Computed values

Crystal & Symmetry & System & Functional & Calculated energy band gap [eV] & expt. \\
\hline
rhombohedral Sc$_{2}$InGaO$_{6}$ & R3, rhombohedral & +1% equibiaxial strain in (0001) & r2SCAN+rVV10 & 3.8 & - \\
cubic LaPbAlNbO$_{6}$ & F$\bar{4}$3m, cubic & P = 5 GPa & PBE+SOC & 0.0 & - \\
CaMgAsI & Pmm2 & +3% biaxial strain in the (001) plane, other dimensions held & HSE06@PBE & 1.7 & - \\
tetragonal hafnium titanate (HfTiO$_{4}$) & I$\bar{4}$m2, tetragonal & +1% uniaxial deformation along [001] & HSE06 & 3.8 & HfTiO4 (orthorhombic, Pbcn): optical gap 3.42 eV (film, annealed, indirect allowed transition, XPS Hf:Ti 0.38:0.62, optical absorption) \\